Task: estimate the HSE12s+SOC result for La6GeTe3S2 (space group C2/m) (-1.2% uniaxial deformation along [010]).
Answer: density of states within about 0.4 eV of the Fermi level 0.377 states/eV per atom

Q: What does PBEsol give for Co3PO7 (space group R3m) (remark: not the ground state; doubtful: the average over energy may be far from the value at the Fermi level itself, and can even change the other way)?
A: The density of states within about 0.4 eV of the Fermi level is 0.560 states/eV per atom.

Task: estimate the TASK result for V4WCr3N4 (space group Amm2) (at the lattice parameters of Nb4WCr3N4).
Answer: density of states within about 0.4 eV of the Fermi level 0.622 states/eV per atom

Q: What does r2SCAN give for In5GaAlSb7 (space group R3m) (at the lattice parameters of In5GaAlAs7)?
A: The density of states within about 0.4 eV of the Fermi level is 0.427 states/eV per atom.

Task: estimate the v2-sregTM result for As8Te3 (space group R-3m) (at 0.5 GPa) (remark: doubtful: the k-mesh, or the interpolation on it, may be too coarse).
Answer: density of states within about 0.4 eV of the Fermi level 0.197 states/eV per atom

Q: What does r2SCAN give for CoGaGe (space group Pnma) (ε_biax = -2.25% in the (001) plane)?
A: The density of states within about 0.4 eV of the Fermi level is 0.546 states/eV per atom, the energy relative to the unstrained cell is 8.628 meV/atom and the mean in-plane stress, positive in tension is -4.784 GPa.

Task: estimate the r2SCAN+rVV10 result for CoZr4N5 (space group I4/m) (magnetic moments reversed on every other (001) plane).
Answer: density of states within about 0.4 eV of the Fermi level 0.280 states/eV per atom and largest spin moment on one atom 2.078 μB

Q: What does rev-vdW-DF2 give for MoVTe4 (space group P-3m1) (+1% biaxial strain in the (0001) plane)?
A: The density of states within about 0.4 eV of the Fermi level is 0.345 states/eV per atom, the spin polarisation near the Fermi level is -18.41 %, the largest spin moment on one atom is 0.852 μB, the energy relative to the unstrained cell is 2.004 meV/atom and the mean in-plane stress, positive in tension is 1.297 GPa.

Q: What does LDA give for UAu2B2C (space group I4/mmm)?
A: The density of states within about 0.4 eV of the Fermi level is 1.161 states/eV per atom and the largest spin moment on one atom is 1.892 μB.

Task: estimate the PBEsol result for Mo3PtS4Te4 (space group R3m).
Answer: density of states within about 0.4 eV of the Fermi level 0.354 states/eV per atom

Q: What does r2SCAN+SOC give for FeIr2Zn (space group P4/mmm) (ε_biax = +3% in the (001) plane)?
A: The density of states within about 0.4 eV of the Fermi level is 0.706 states/eV per atom, the largest spin moment on one atom is 3.068 μB and the largest orbital moment on one atom, in size is 0.090 μB.

Task: estimate the rev-vdW-DF2 result for Re2Se3Te (space group P-6m2).
Answer: density of states within about 0.4 eV of the Fermi level 0.910 states/eV per atom, spin polarisation near the Fermi level 7.80 % and largest spin moment on one atom 0.403 μB

Q: What does r2SCAN give for Mg2In4AlZnSn4 (space group I222) (remark: doubtful)?
A: The density of states within about 0.4 eV of the Fermi level is 0.335 states/eV per atom.

Task: estimate the rMS-RPBEl result for Hf3Co8Cu (space group R3m).
Answer: density of states within about 0.4 eV of the Fermi level 0.868 states/eV per atom, spin polarisation near the Fermi level -30.93 % and largest spin moment on one atom 1.302 μB

Task: estimate the r2SCAN result for Mn4CoRh7Al4 (space group P-43m) (at the lattice parameters of Mn4CoCu7Al4).
Answer: density of states within about 0.4 eV of the Fermi level 0.489 states/eV per atom, spin polarisation near the Fermi level 64.55 % and largest spin moment on one atom 3.510 μB

Task: estimate the HISS result for FePtNi14 (space group Amm2) (ε_biax = -2.25% in the (100) plane).
Answer: density of states within about 0.4 eV of the Fermi level 0.206 states/eV per atom, spin polarisation near the Fermi level 2.45 % and largest spin moment on one atom 3.353 μB

Q: What does LDA give for La4In5Te13 (space group Pbam)?
A: The density of states within about 0.4 eV of the Fermi level is 0.222 states/eV per atom.

Task: estimate the LDA result for Fe4Ge (space group I4/m) (parallel spins).
Answer: density of states within about 0.4 eV of the Fermi level 0.882 states/eV per atom, spin polarisation near the Fermi level 4.04 % and largest spin moment on one atom 2.002 μB

Q: What does r2SCAN give for HfWO4 (space group P4/nmm)?
A: The density of states within about 0.4 eV of the Fermi level is 0.684 states/eV per atom.

Task: estimate the HSE06 result for Hf2Ta7C6 (space group P1).
Answer: density of states within about 0.4 eV of the Fermi level 0.233 states/eV per atom

Task: estimate the LAK result for CdPbAs2 (space group Amm2).
Answer: density of states within about 0.4 eV of the Fermi level 0.214 states/eV per atom

Task: estimate the r2SCAN result for FeSi5 (space group I4/mcm) (at the lattice parameters of FeGa5).
Answer: density of states within about 0.4 eV of the Fermi level 0.315 states/eV per atom, spin polarisation near the Fermi level 47.92 % and largest spin moment on one atom 2.253 μB

Q: What does r2SCAN give for pyrochlore Y2Mo2O7 (ε_biax = +2% in the (001) plane)?
A: The density of states within about 0.4 eV of the Fermi level is 0.226 states/eV per atom, the spin polarisation near the Fermi level is 99.97 %, the largest spin moment on one atom is 1.770 μB and the mean in-plane stress, positive in tension is 6.802 GPa.

Task: estimate the r2SCAN+rVV10 result for GeSi3C3Sn (space group P3m1) (-3% uniaxial deformation along [0001]).
Answer: density of states within about 0.4 eV of the Fermi level 0.099 states/eV per atom

Q: What does r2SCAN give for Hf2WNi4Ge4 (space group Immm)?
A: The density of states within about 0.4 eV of the Fermi level is 0.564 states/eV per atom.

Task: estimate the r2SCAN+SOC result for ordered WMo2Al0.5Ga0.5 (space group P-1) (Pmmm configuration).
Answer: density of states within about 0.4 eV of the Fermi level 0.421 states/eV per atom

Task: estimate the PBEsol result for HfW2 (space group P63/mmc).
Answer: density of states within about 0.4 eV of the Fermi level 0.529 states/eV per atom, shear modulus (Hill average) 93.93 GPa, Young's modulus (Hill average) 248.5 GPa, elastic constant C11 378.0 GPa, elastic constant C12 165.2 GPa and elastic constant C13 161.8 GPa

Q: What does TASK give for Ta7Co6 (space group R-3m) (+3% uniaxial deformation along [0001])?
A: The density of states within about 0.4 eV of the Fermi level is 1.032 states/eV per atom.

Task: estimate the r2SCAN+D3(BJ) result for NbW3S4Se4 (space group Imm2).
Answer: density of states within about 0.4 eV of the Fermi level 0.290 states/eV per atom

Task: estimate the PBEsol result for TaMoNi12Ga2 (space group I4/mmm).
Answer: density of states within about 0.4 eV of the Fermi level 0.581 states/eV per atom

Q: What does PBEsol give for Hf4MoSi3 (space group I4/mcm) (ε_biax = -0.8% in the (110) plane)?
A: The density of states within about 0.4 eV of the Fermi level is 0.545 states/eV per atom, the energy relative to the unstrained cell is 2.544 meV/atom and the mean in-plane stress, positive in tension is -3.025 GPa.

Q: What does r2SCAN give for La5ZnPb3 (space group P63/mcm)?
A: The density of states within about 0.4 eV of the Fermi level is 1.021 states/eV per atom.